DFT results

| Compound | Space group | Case | Functional | Remark | Result |
|---|---|---|---|---|---|
| the reaction Ir(MeCp)(cod)* → Ir(MeCp)* + cod* on Ir(211) precovered with 7.7 O per nm² | - | 1.82 nm² cell, cod: 1,5-cyclooctadiene | RPBE//rev-vdW-DF2 | an adsorbed state may be short-lived; DFT didn't follow the whole path | activation barrier relative to the adsorbed reactant 0.94 eV |
| cubic OsAl | #221 | vacancy-mediated migration of Ni, occupying the Al lattice site, associated with a missing Al atom | PBEsol on r²SCAN geometries | not checked against measurements; an upper bound; activation energies built on it missed their lab check | activation energy for migration in three dimensions 3.91 eV; highest transition-state energy among the impurity hops, referenced to the ground-state impurity–vacancy complex 1.75 eV |